According to r2SCAN with HSE06's shift, a-SiC0.057N0.08 (2.356 g/cc) (remark: a learned potential made the glass; this method failed a lab check: refractive index) has a refractive index at 633 nm of 4.269. According to r2SCAN with HSE06's shift, amorphous Zr87Sc13 oxynitride with 49% N (remark: a learned potential made the glass) has a calculated Tauc optical gap of 3.13 eV and a refractive index at 633 nm of 2.570. At the r2SCAN with HSE06's shift level, a-HfBaAlON (23.9 at.% Hf, 13.9 at.% Ba, 2 at.% Al, 51.2 at.% O and 9 at.% N) (remark: a learned potential made the glass) shows a calculated Tauc optical gap of 4.14 eV and a refractive index at 633 nm of 2.014. According to r2SCAN with HSE06's shift, a-AlHfSrON (24.5 at.% Al, 11.6 at.% Hf, 8.5 at.% Sr, 29.4 at.% O and 26 at.% N) (remark: a learned potential made the glass) has a calculated Tauc optical gap of 3.74 eV and a refractive index at 633 nm of 2.046. At the r2SCAN level, amorphous Si21In5Te52Se22 (remark: a learned potential made the glass) shows a DC dielectric constant of 13.2. At the r2SCAN+rVV10 level, amorphous hafnium titanium scandium oxide (Ti/(Hf+Ti+Sc) = 0.15, Sc/(Hf+Ti+Sc) = 0.11) (remark: a learned potential made the glass) shows a mass per unit volume of 8.232 g/cm3, an E of 157 GPa, a ⟨CN_cation⟩ of 6.33, a mean bond length of 2.087 Å and a formation energy per atom (E_form) of -3.68 eV/atom. According to HSE06, a-SiYAlTiON (16.8 at.% Si, 10.7 at.% Y, 7.6 at.% Al, 3.1 at.% Ti, 51.3 at.% O and 10.5 at.% N) (remark: a learned potential made the glass) has a calculated electronic gap counting tail states of 3.80 eV. According to r2SCAN with HSE06's shift, amorphous Si26Ge5Se56S13 (remark: a learned potential made the glass) has a refractive index at 1550 nm of 2.138. At the r2SCAN level, amorphous Al50Sc50 oxide (remark: a learned potential made the glass) shows a DC dielectric constant of 13.5. At the r2SCAN+rVV10 level, a-Se-Te-Ge (30 at.% Te and 9 at.% Ge, balance Se) (remark: a learned potential made the glass) shows a mass per unit volume of 4.775 g/cm3, an E of 16.6 GPa, a mean coordination number (MCN) of 2.26, a mean bond length of 2.507 Å and a formation energy per atom (E_form) of 0.0199 eV/atom. At the HSE06 level, amorphous Sb24Ge19Si14S43 (remark: a learned potential made the glass) shows a calculated energy gap excluding band tails of 2.03 eV. According to r2SCAN, a-Al-B-O (cation ratio Al:B = 70:30) (remark: a learned potential made the glass) has a DC dielectric constant of 6.73. At the r2SCAN level, Fe-B-Co amorphous alloy (29 at.% B and 27 at.% Co, balance Fe) (remark: a learned potential made the glass) shows a mass per unit volume of 7.523 g/cm3, a mean coordination number (MCN) of 12.1, a mean bond length of 2.395 Å and a formation energy per atom (E_form) of -0.0282 eV/atom. According to r2SCAN, amorphous Ge44As25Se31 (remark: a learned potential made the glass) has a DC dielectric constant of 20.9. At the r2SCAN with HSE06's shift level, a-Se-P (13 at.% P, balance Se) (remark: a learned potential made the glass) shows a refractive index at 1550 nm of 2.705. At the r2SCAN+rVV10 level, amorphous yttrium tantalum titanium aluminum oxide (Ta/(Y+Ta+Ti+Al) = 0.26, Ti/(Y+Ta+Ti+Al) = 0.26, Al/(Y+Ta+Ti+Al) = 0.18) (remark: a learned potential made the glass) shows a mass per unit volume of 5.647 g/cm3, an E of 118 GPa, a ⟨CN_cation⟩ of 5.92, a mean bond length of 2.075 Å and a formation energy per atom (E_form) of -3.39 eV/atom.